| Compound | System | Method | Remark | Reactive adsorption energy from the gas (negative if exothermic) [eV] |
|---|---|---|---|---|
| SiH2(NHtBu)2 adsorbed on bare β-Ga2O3(010) | coverage 0.49 per nm², reacted: split into SiC4H11N (on Ga and O) and C4H11N (unbound), 1 Si-H and 1 Si-N bonds opened and 1 N-H bond formed | rev-vdW-DF2//r²SCAN+rVV10 | not checked against measurements; the surface is metastable, as it has a lower form; other products may be lower | -3.67 |